When the ZrCuSi$_{2}$ (100) surface (P4/nmm) (7.4 Å thick film) is calculated with GGA-PBEsol, the average nearest-neighbor distance is 2.445 angstrom, the film thickness t from the outermost nuclear positions is 5.689 angstrom and the minimum nearest-neighbour distance is 2.254 angstrom.

We ran GGA-PBEsol on Sb substituting for Cu in CuZnS2 (P3m1) (under +2% of biaxial strain in the (0001) plane, 1 in 9) and found that its substitution energy is -0.56 eV.

We ran GGA-PBE on the (110) surface of CdSe (Fm-3m) (6.0 Å film) (remark: doubtful: it includes the strain energy of another functional's geometry) and found that its γ$_{surf}$ is 0.52 J/m2.

When the SrPd$_{2}$As$_{2}$ (100) surface (P4/nmm) (8.8 Å thick film) is calculated with GGA-PBEsol, the E$_{vac}$ − E$_{F}$ is 3.98 eV.